Calculated properties

chalcopyrite MgSiP2 in I-42d by GW (G₀W₀@r2SCAN) => calculated bandgap energy 2.3 eV; vs lab value: band gap 2.03 eV (chalcopyrite)
Rb11Ag3O5 in R-3m by r2SCAN+rVV10 => ΔEf -0.8 eV/atom
LiMgMn2GeAs in P4/nmm by DFT-r2SCAN => magnetic moment per atom 0.0 μB per atom
HfGe2N4 in P-3m1 by DFT-r2SCAN => compression modulus 100 GPa